Simulation summary

Compound & Symmetry & System & Theory & Remark & Bulk modulus [GPa] \\
\hline
La$_{2}$Pt$_{5}$Si$_{2}$ & No. 123 & fixed Y$_{2}$Pt$_{5}$Si$_{2}$ cell & PBEsol & - & 216 \\
ZrAl2N & Cmmm & on the lattice of ZrTi2N & PET-OMAD-S (machine-learned potential) & - & 105 \\
FePt$_{5}$ & No. 12 & - & MEAM (force field) & - & 269 \\
MgCdZn$_{2}$S$_{4}$ & No. 121 & - & PET-OMAD-S (machine-learned potential) & - & 66 \\
MnFe$_{2}$Pt$_{9}$ & No. 123 & - & PBEsol & not the ground state & 254 \\
Ag2CdGeTe3S & Cm & Cm order with 50% unlike pairs & PET-OMat-S (machine-learned potential) & - & 39 \\
GeZrO$_{3}$ & No. 160 & - & MACE-MPA-0 (machine-learned potential) & - & 110 \\
Hf$_{4}$MoN$_{3}$ & No. 194 & - & MACE-MPA-0 (machine-learned potential) & - & 253 \\
Fe$_{2}$Pt$_{2}$PdMn$_{2}$Ni & No. 12 & - & HSE06 & doubtful: it relaxed to a cell whose proportions differ from the given one's by over 8% & 147 \\
CdZn3Se4 & I-42m & - & Stillinger-Weber (force field) & - & 64 \\
Mg$_{5}$BeNiSe$_{8}$ & No. 71 & - & PBEsol & - & 56 \\
Ta4Nb3 & P6/mmm & - & HSE06 & - & 197 \\
HgZn$_{2}$Cd$_{2}$STe$_{4}$ & No. 1 & ordered P1 structure with 56% unlike-atom pairs & Stillinger-Weber (force field) & - & 54 \\
Ir$_{3}$Ni$_{3}$Cd$_{2}$ & No. 47 & - & r2SCAN & - & 192 \\
PtCu$_{15}$ & No. 187 & - & SevenNet-0 (machine-learned potential) & - & 147 \\
Sc$_{4}$Ag$_{2}$ZnAl & No. 166 & - & PBEsol & - & 87 \\